Comparing methods with experiment: TO phonon

HgTe (F-43m): calculated: DFT-LDA 116 cm⁻¹; GGA-PBE 96.5 cm⁻¹; HSE 104 cm⁻¹; PBE0 99.9 cm⁻¹; GGA-PBEsol 109 cm⁻¹ | measured: 116 cm⁻¹; 14.63 meV, or 118 cm⁻¹ (zinc blende, 290 K, neutron scattering)
rock-salt LiF: calculated: GGA-PBEsol 300 cm⁻¹; HSE 287 cm⁻¹; PBE0 290 cm⁻¹; r²SCAN 319 cm⁻¹; GGA-PBE 266 cm⁻¹ | measured: 305 cm⁻¹ (rock-salt, far-IR reflectance); 307.9 cm⁻¹
rock-salt NaBr: calculated: optB86b-vdW 142 cm⁻¹; r²SCAN+D4 143 cm⁻¹; HSE 126 cm⁻¹; PBE0 128 cm⁻¹; GGA-PBEsol 136 cm⁻¹ | measured: 133 cm⁻¹ (300 K, absorption spectra)
zinc-blende CuCl (F-43m): calculated: PBE0 147 cm⁻¹; DFT-LDA 190 cm⁻¹; HSE 146 cm⁻¹; GGA-PBEsol 168 cm⁻¹; r²SCAN 156 cm⁻¹ | measured: 165 cm⁻¹ (γ); 166 cm⁻¹ (zinc blende, 190 K, Raman); 172 cm⁻¹ (zincblende, probably at 40 K, Raman)
cubic BaF2 (Fm-3m): calculated: GGA-PBEsol 180 cm⁻¹; PBE0 174 cm⁻¹; r²SCAN 185 cm⁻¹; HSE 172 cm⁻¹; GGA-PBE 164 cm⁻¹ | measured: 184 cm⁻¹ (fluorite, F1u mode, infrared); 188 cm⁻¹; 189 cm⁻¹ (infrared absorption maximum); 193 cm⁻¹ (fluorite, 100 K)
AlSb (F-43m): calculated: r²SCAN 314 cm⁻¹; GGA-PBE 304 cm⁻¹; GGA-PBEsol 311 cm⁻¹; DFT-LDA 316 cm⁻¹; HSE 319 cm⁻¹ | measured: 318.8 cm⁻¹ (Raman); 319 cm⁻¹ (zincblende)
B1 SrO: calculated: GGA-PBE 189 cm⁻¹; DFT-LDA 216 cm⁻¹; GGA-PBEsol 203 cm⁻¹; r²SCAN 214 cm⁻¹; PBE0 209 cm⁻¹ | measured: 227 cm⁻¹; 229 cm⁻¹
cubic AlAs: calculated: vdW-DF3-opt2 350 cm⁻¹; DFT-LDA 358 cm⁻¹; GGA-PBE 346 cm⁻¹; PBE0 362 cm⁻¹; r²SCAN 358 cm⁻¹ | measured: 362 cm⁻¹ (zincblende, 298 K); 361 cm⁻¹; 10.8 THz, or 360 cm⁻¹ (cubic); 360.9 cm⁻¹ (Raman)